Calculated properties

- La3RuSi (Pm-3m): SOGGA (remark: without LO-TO splitting) ω_max(Γ) 148 cm^-1